Simulation summary

Experimentally, Fe2O3 (R-3c) has an ordered moment of 5 μB (α, corundum, for Fe) and a saturation magnetisation of 0.00314 T (hematite (α), approximate, weak ferromagnetism). Within DFT (r2SCAN), hematite (Fe2O3) is found to have a largest atomic moment of 3.70 μB, a magnetisation of 0.00 T and a lead of parallel spins over the best other order of -397.9 meV per magnetic atom.
Within r²SCAN+rVV10, the (11-1) surface plane of osarsite (OsAsS) (P21/c) is found to have a surface energy of 1.8 J/m2.
Ti8Rh7Al15 (Imm2) was studied in DFT (r2SCAN), where its bulk modulus equals 159 GPa.
Mn2GaSbO6 (R3) was studied in r²SCAN+U, where its density equals 5.83 g/cm³ and its energy above competing phases equals -11 meV/atom.